Benchmark for ScFe4Si2 (P42/mnm)

Lattice constant a
- lab: 6.947 Å (ZrFe4Si2 type, X-ray diffraction)
- calculated, DFT-PBE: 6.868 Å
- calculated, DFT-PBEsol: 6.794 Å

Lattice constant c
- lab: 3.796 Å (ZrFe4Si2 type, X-ray diffraction)
- calculated, DFT-PBEsol: 3.704 Å
- calculated, DFT-PBE: 3.761 Å